Simulation summary

| compound | space group | system | theory | result |
|---|---|---|---|---|
| zinc-blende AlP | F-43m, #216 | biaxially strained by +0.8% in the (001) plane | PET-OMat-S (machine-learned potential) | energy difference ΔE with respect to the unstrained lattice 1.016 meV per atom; half-trace of the in-plane stress tensor (compression negative) 0.982 GPa |
| HgTe (mercury telluride) | F-43m, #216 | +2.4% axial strain along [001] at fixed cross-section | revPBE+D3(BJ) | energy difference ΔE with respect to the unstrained lattice 2.919 meV per atom; uniaxial tensile stress (negative in compression) 1.109 GPa |
| WSSe | P-3m1, #164 | [1-100] axis strained uniaxially by +1.2% | GFN1-xTB (tight binding) | energy difference ΔE with respect to the unstrained lattice 1.456 meV per atom; uniaxial tensile stress (negative in compression) 2.140 GPa |
| B3 AlAs | - | +6.75% [110]/[001] shear strain | GFN1-xTB (tight binding) | energy difference ΔE with respect to the unstrained lattice 11.70 meV per atom; τ 2.565 GPa |